Simulation summary

crystal & space group & functional & remark & enthalpy of mixing ΔH$_{mix}$ from the R$\bar{3}$ end members NbGaF$_6$ and VGaF$_6$ [meV atom⁻¹] \\
\hline
NbV$_2$Ga$_3$F$_{18}$ & P$\bar{1}$ & WC & doubtful: it includes the strain energy of another functional's geometry & 124.1 \\